Simulation summary

Ni substituting for Cu in SrCu2O4 (I41/a) (1 in 8) was studied in r2SCAN meta-GGA, where its substitution energy E_sub equals -0.71 eV. Within HSE06 hybrid DFT, Zr substituting for Al (site 2 of 3) in FeAl6 (Cmcm) (1 in 24) is found to have a substitution energy E_sub of -0.33 eV. Within PET-OMat-S (machine-learned potential), Cu substituting for Fe in Fe2MnSnN (P4/mmm) (1 in 12) is found to have a substitution energy E_sub of 0.74 eV. Within MACE-MPA-0+D3(BJ) (machine-learned potential), bismuth substituting for antimony (next to 6 Se) in Sb2Se2Te (R3m) (1/14 substitution) is found to have a substitution energy E_sub of -0.36 eV. Rhodium substituting for titanium in ramsdellite TiO2 (1/8 substitution) was studied in GGA-PBEsol, where its substitution energy E_sub equals 7.59 eV. Within GGA-PBEsol, tin substituting for indium (next to 11 Ag and 1 In) in Ag13In3 (Amm2) (1/6 substitution) is found to have a substitution energy E_sub of 0.15 eV. Within r2SCAN meta-GGA, Co substituting for Pt in Pt3In2 (P63/mmc) (1 in 24) is found to have a substitution energy E_sub of 1.28 eV. Within r2SCAN meta-GGA, B substituting for Ga in chalcopyrite AgGaS2 (I-42d) (1 in 8) is found to have a substitution energy E_sub of 1.42 eV. Bismuth substituting for molybdenum (site 4 of 4) in Mo2S3Te (Pmm2) (1/8 substitution) was studied in r2SCAN+rVV10, where its substitution energy E_sub equals 5.21 eV. Within MACE-MPA-0 (machine-learned potential), iodine substituting for tellurium (site 3 of 5) in a sheet of In2Ga4Te5Se (1/15 substitution) is found to have a substitution energy E_sub of 0.07 eV. Copper substituting for zinc in pyrite-type ZnO2 (1/16 substitution) was studied in r2SCAN meta-GGA, where its substitution energy E_sub equals 2.11 eV. Zn substituting for Ag in La5Ag (P4/mmm) (1 in 4) was studied in GGA-PBEsol, where its substitution energy E_sub equals -0.06 eV. Lanthanum substituting for strontium in SrY3Zn4 (P4/mmm) (1/4 substitution) was studied in WC (remark: doubtful: it includes the strain energy of another functional's geometry), where its substitution energy E_sub equals -0.29 eV. Cadmium substituting for aluminum in 211 MAX phase Nb2AlC (1/8 substitution) was studied in r2SCAN+SOC (remark: doubtful: it includes the strain energy of another functional's geometry), where its substitution energy E_sub equals 1.11 eV. Silicon substituting for arsenic in Ga4P3As (Cmc2_1) (1/4 substitution) was studied in r2SCAN meta-GGA, where its substitution energy E_sub equals 1.76 eV. Within r2SCAN+rVV10, arsenic substituting for zinc in stannite-type Cu2ZnSiTe4 (1/4 substitution) is found to have a substitution energy E_sub of 2.47 eV.